Calculated properties

Compound, Space group, Case, Theory, Remark, Result
Au₃Sb₂ (112̄0), R3̄m, thickness t = 7.9 Å, r²SCAN, -, mean distance to the nearest neighbour 2.747 Å; distance between the film's outermost nuclei 5.881 Å; shortest distance between two atoms 2.722 Å
CoGe₂ (101), I4/mcm, thickness t = 7.5 Å, HSEsol, -, density of states within about 0.2 eV of the Fermi level 0.412 states/eV per atom
ordered Cd₀.₅Hg₀.₅Te, P2₁/c, -, rVV10, -, lattice constant a 6.316 Å; lattice constant b 6.536 Å; lattice constant c 14.66 Å; density 6.886 g/cm³; mean distance to the nearest neighbour 2.776 Å; β of the conventional cell 115.1 °
LaRhNiP₂ (100), P4/nmm, thickness t = 10.2 Å, r2SCAN+rVV10, -, work function 3.93 eV
CrW₇B₈, C2, -, SevenNet-0 (machine-learned potential), -, energy of formation -0.48 eV per atom
VMo4, C2/m, "(001) surface, 10.7 Å film", GGA-PBEsol, -, work function 3.96 eV
Y₂₁Se₁₃Cl, P3, -, HSE06, -, density of states within about 0.4 eV of the Fermi level 0.567 states/eV per atom
BaAu₂SnS₄ (010), I222, thickness t = 7.7 Å, MS0, -, ionization potential 6.24 eV
YFBr₂, -, "neutral vacancy on the bromine sublattice in a sheet, 36-site supercell", r2SCAN+rVV10, -, net spin moment of the cell 1 μB; largest spin moment on one atom 0.176 μB
HfTiNbMn₃, I4/mmm, -, AM05, doubtful: it includes the strain energy of another functional's geometry, energy of formation -0.13 eV per atom
TaW₃ (010), Immm, thickness t = 9.0 Å, HSE06, -, density of states within about 0.2 eV of the Fermi level 0.546 states/eV per atom
CaZn2Al2, P4/nmm, -, SCAN, -, density of states within about 0.4 eV of the Fermi level 0.319 states/eV per atom
Pb₄SnSe₂Te₃, C2/m, "tellurium-site bismuth (site 2 of 2), 1 of 9 replaced", MS-PBEl, doubtful: it includes the strain energy of another functional's geometry, substitution energy 1.42 eV
PbGe2F6, C2/m, "(010) surface, 10.4 Å film", HSE06, doubtful: it includes the strain energy of another functional's geometry, surface energy -0.01 J/m²
Y₂RuFe₃ (101̄0), P6₃/mmc, thickness t = 4.4 Å, HSE06, -, computed band gap 0.00 eV
Co₃Pd (0001), P6₃/mmc, thickness t = 8.2 Å, GGA-PBEsol, -, surface energy 2.26 J/m²